{"compound": "CoU", "space_group": "I2₁3", "system": "(211)-oriented surface, terminated by U over Co (out of CoU) and CoU", "method": "DFT (r2SCAN)", "vacuum work function [eV]": 3.28}
{"compound": "MgBa₂SeO₆", "space_group": "Fm3̄m", "system": "(111)-oriented surface, terminated by a half-occupied layer of Mg over Ba", "method": "DFT (r2SCAN)", "displacement of surface magnesium atoms away from the middle of the slab [angstrom]": -0.61}
{"compound": "InGaN2", "space_group": "Pmc21", "system": "Sn on In's site, in equilibrium with the phases into which the crystal would decompose", "method": "r2SCAN with HSE06 band edges", "formation energy with the Fermi level at midgap [eV]": -0.55}
{"compound": "brannerite-type MgV2O6", "space_group": "C2/m", "system": "interstitial H", "method": "r2SCAN with HSE06 band edges", "charge-state transition level (0/+1) referenced to the VBM [eV]": 2.69, "charge-state transition level (0/+1) under the CBM [eV]": 1.47}
{"compound": "Pd₂Si₀.₇₆₂As₀.₂₃₈", "space_group": "P6̄2m", "system": "random substitutional alloy", "method": "DFT (r2SCAN)", "volume [Å³/atom]": 14.4}
{"compound": "zircon-type VScO₄", "system": "Cl replacing O", "method": "hybrid DFT (HSE06)", "remark": "further charges may be stable", "charge-state transition level (0/+1) referenced to the VBM [eV]": 2.83, "charge-state transition level (0/+1) under the CBM [eV]": 1.42}
{"compound": "ordered Hf₀.₅Zr₀.₅O₂", "space_group": "Pc", "system": "pair made of Ti replacing Hf and Ga replacing Hf, ordered alloy structure", "method": "hybrid DFT (HSE06)", "remark": "some electrons of Ga_Hf–Ti_Hf(-4) may be the host's own; the host may rearrange around Ga_Hf–Ti_Hf(-4); shallow levels aren't counted", "minimum stable defect charge q [e]": -4}
{"compound": "SrSnSi3O9", "space_group": "P-6c2", "system": "Al on Si's site", "method": "r2SCAN with HSE06 band edges", "remark": "further charges may be stable", "unpaired-spin count for q = 0": 1, "unpaired-spin count for q = -1": 0.00}
{"compound": "Bi₃SbSe₆", "space_group": "P2₁/m", "system": "vacant Se site, lattice site 2e (0.03, 0.25, 0.89), growth environment where the defect forms most readily", "method": "r2SCAN+rVV10 with HSE06 band edges", "remark": "further charges may be stable", "defect formation energy at the valence band maximum (q = +2) [eV]": -0.47, "defect formation energy at the valence band maximum (q = +1) [eV]": 0.53, "defect formation energy at the valence band maximum (q = 0) [eV]": 1.17}
{"compound": "RhNiF₆", "space_group": "R3̄", "system": "(0001)-oriented surface, terminated by a half-occupied layer of Ni over 3 F", "method": "DFT (r2SCAN)", "site-projected magnetic moment of the outermost Ni atoms [μ_B]": 1.71, "site-projected magnetic moment of the outermost Rh atoms [μ_B]": 0.53}
{"compound": "AuPd₂Zr₂", "space_group": "Cmcm", "system": "(110)-oriented surface, terminated by Pd over Zr", "method": "DFT (r2SCAN)", "specific surface energy [J m⁻²]": 1.71}
{"compound": "AlAuSe₂", "space_group": "P4₂/m", "system": "(101)-oriented surface, terminated by Se over AlSe", "method": "r2SCAN+rVV10", "specific surface energy [J m⁻²]": 0.45}